Simulation summary

Q: What does HSE give for the monoclinic Sc5S2(100) surface (space group C2/c) (14.5 Å film)?
A: The calculated band-gap energy is 0.00 eV.

Task: estimate the HSE12 result for NbPtSi (space group Pnma).
Answer: calculated band-gap energy 0.00 eV

Task: estimate the HSE result for orthorhombic Rh2InP (space group Pmmn).
Answer: calculated band-gap energy 0.00 eV

Task: estimate the GGA-PBEsol result for monoclinic InGa2As3 (space group C2) (remark: doubtful: the gap is so narrow that the bands may be crossed or inverted).
Answer: calculated band-gap energy 0.07 eV

Q: What does LDA give for the monoclinic ordered In0.5Ga0.5S0.5Se0.5(100) surface (space group P2/m) (14.2 Å film)?
A: The calculated band-gap energy is 0.00 eV.

Task: estimate the LDA result for orthorhombic Sc4SnS3 (space group Cmmm).
Answer: calculated band-gap energy 0.00 eV

Q: What does r²SCAN give for hexagonal Y3RhGa3Si2 (space group P-62m)?
A: The calculated band-gap energy is 0.00 eV.

Task: estimate the HSE result for tetragonal AgCd2TlS4 (space group I-42m).
Answer: calculated band-gap energy 1.25 eV

Q: What does HSE06+D3 give for monoclinic PdP2S6 (space group C2)?
A: The calculated band-gap energy is 1.38 eV.

Task: estimate the MS2 result for a slab cut parallel to the (10-10) plane of CdSe (about 11 Å thick, with S for the outermost Se).
Answer: calculated band-gap energy 1.59 eV

Task: estimate the r2SCAN+D4 result for CaMg5P4 (space group P-3m1).
Answer: calculated band-gap energy 1.66 eV

Q: What does r2SCAN+SOC give for the tetragonal ordered Ti2Ge0.5Si0.5(101) surface (space group P4/mcc) (7.7 Å film)?
A: The calculated band-gap energy is 0.00 eV.

Q: What does HSE06+D3 give for orthorhombic Sn3ZnO4 (space group Amm2)?
A: The calculated band-gap energy is 1.30 eV.

Task: estimate the HSE12 result for the tetragonal Ir3RhAl4(100) surface (space group I4/mmm) (4.2 Å film).
Answer: calculated band-gap energy 0.00 eV

Q: What does GGA-PBEsol give for the tetragonal MgZn2Te3(100) surface (space group I-4m2) (6.5 Å film)?
A: The calculated band-gap energy is 1.59 eV.

Task: estimate the HSE result for a slab cut parallel to the (10-10) plane of HfZr2C3 (about 11 Å thick ({211} on the underlying cubic axes), with B for the outermost C).
Answer: calculated band-gap energy 0.00 eV